Calculated properties

Compound & System & Functional & Remark & Result \\
\hline
interstitial H at the coincidence interface of B20 CoSi(001) with two sheets of graphene & most stable site, one solute atom per 0.77 nm², matched at 4:15 surface cells, rotated by 15°, graphene strained by 0.8% and -3% & r2SCAN+rVV10 & an idealized interface, with no sites tried inside the graphene; may not be fully relaxed; the host has moments that may be an artifact; the interface was relaxed in a higher electronic state & shortest H-Co distance from the solute 1.59 Å; shortest H-Si distance from the solute 1.68 Å; Bader charge of the H solute -0.54 e; Hirshfeld magnetic moment of the H solute 0.01 μB; Voronoi volume of the H solute 11.9 Å³ \\
interstitial H at the coincidence interface of B20 CoSi(001) with O-terminated α-quartz SiO2(0001) & ground-state solute site, one solute per 1.54 nm² of interface, lattice-matched at 8:7 surface cells with a 0° twist, SiO2 strained by 2.9% and 1.8% & r2SCAN & an idealized interface, with no sites tried inside the SiO2; the partner has distorted; the host has moments that may be an artifact; the interface was relaxed in a higher electronic state & shortest H-Co distance from the solute 1.52 Å; shortest H-Si distance from the solute 1.75 Å; Bader charge of the H solute -0.44 e; Voronoi volume of the H solute 13.5 Å³ \\